Computed values

When IrPtCu (C2/m) is calculated with PBEsol, the ΔEf is 0.1 eV/atom.

When hexagonal NbHfCS (No. 187) is calculated with mBEEF, the ΔEf is -1.1 eV/atom.

We ran r2SCAN on tetragonal SnIn2ZnSr (No. 107) and found that its electronic density of states near the Fermi level (within about 0.4 eV) is 0.258 states/eV per atom.

When orthorhombic TiZrSi (No. 28) (2:2 superlattice) is calculated with HSE06, the calculated Eg is 0.0 eV.

When tetragonal GaAlCo2Ir2FeHf (No. 115) (1:1 superlattice) is calculated with HSE06, the electronic density of states near the Fermi level (within about 0.4 eV) is 0.146 states/eV per atom, the electron spin polarization in an energy window around EF is 89.02 % and the maximum spin magnetic moment on a single atom is 3.443 μB.

When Cs2MoBr6 (P-3m1) is calculated with r2SCAN, the ΔEf is -1.5 eV/atom.

We ran SOGGA on monoclinic In3AgSbAsSe2 (No. 6) (2:2 superlattice) and found that its ΔEf is -0.2 eV/atom.

We ran PBEsol on TiAl3-type Pd3V and found that its total magnetic moment per atom is 0.1 Bohr magnetons per atom.